formula  space group  case  functional  remark  surface energy [J/m²]
(211)-oriented Ga4Bi3As surface  P-43m, cubic  -  r2SCAN+rVV10  -  0.67
(111)-oriented Nd2ScSi2 surface  P4/mbm, tetragonal  -  DFT-r2SCAN  -  1.37
(001)-oriented KCaAl2F9 surface  C2221, orthorhombic  -  DFT-r2SCAN  perhaps lowered by a distortion  0.64
(01-12)-oriented MgZrO3 surface  R3c, rhombohedral  -  DFT-r2SCAN  may be polar  1.89
(20-23)-oriented Y4GaN3 surface  P63/mmc, hexagonal  -  DFT-r2SCAN  -  1.50
(210)-oriented Na6ZnBr8 surface  Fm-3m, cubic  -  r2SCAN+rVV10  -  0.29
(11-22)-oriented Hf5Ge3 surface  P63/mcm, hexagonal  -  DFT-r2SCAN  -  1.87
(110)-oriented Cd2Ge2As3N surface  C2, monoclinic  -  DFT-r2SCAN  -  0.69
(201)-oriented Ca3Hg2 surface  P4/mbm, tetragonal  -  DFT-r2SCAN  -  0.64
(211)-oriented zinc-blende Ge0.5Si0.5 surface  F-43m, cubic  -  DFT-r2SCAN  may be polar  1.40
(01-12)-oriented Y8CN3 surface  R-3m, rhombohedral  -  DFT-r2SCAN  -  1.01
CuPt-ordered Ga2AsP  R3m  (01-18) surface  r2SCAN+rVV10  -  0.94
(112)-oriented HfCuSiAs surface  P4/nmm, tetragonal  -  DFT-r2SCAN  -  1.41
(10-2)-oriented Pb2O3 surface  P21/c, monoclinic  -  DFT-r2SCAN  -  0.48
Cu3SiTe4  I-42m  (110) surface  r2SCAN+rVV10  -  0.60
MgBe2Te3  Cc  (010) surface  DFT-r2SCAN  -  0.40